Calculated properties

single GeS sheet adopting the SnS crystal structure, at -2% biaxial strain, uniform polarization reversal at fixed lattice
functional: PBEsol
remark: not checked against measurements
ferroelectric switching barrier: 60.68 meV per 4-atom cell

single GeSe sheet adopting the SnS crystal structure, at +2% strain along the zigzag axis with the other axis held, uniform polarization reversal at fixed lattice
functional: LDA
remark: not checked against measurements
ferroelectric switching barrier: 8.60 meV per 4-atom cell